crystal  case  method  remark  result
AlMe3 adsorbed on dried amorphous SiO2, with strained, exposed Si and 1.4 free OH per nm²  molecularly adsorbed at 0.69 per nm²  RPBE-D3//r²SCAN+rVV10  the same calculation in r2SCAN+rVV10 missed its lab check; partly dissociated, with a bond stretched by over 18%; one small patch, and a learned potential made the glass; the surface is metastable, as it has a lower form; at best metastable, as a reacted form is lower in r2SCAN+rVV10  E_ads (vs. ½ Al2Me6) -0.81 eV
H-covered GaN(0001) surface with (2×2) periodicity and N adatoms  reaction GaCH3(g) → GaCH3* (adsorption of a growth species), 1.05 nm² surface cell  HSE06-D3(BJ)//r²SCAN+rVV10  not checked against measurements; a bond of the slab itself opens  energy of adsorption (negative when energetically favourable) -2.58 eV